DFT results

crystal & symmetry & method & remark & energy of mixing from Ta2O5 and Nb2O5 in the Cmmm structure [meV/atom] \\
\hline
tantalum niobium oxide (Ta$_3$NbO$_{10}$) & Cm, #8 & r2SCAN & doubtful: it includes the strain energy of another functional's geometry & -0.257 \\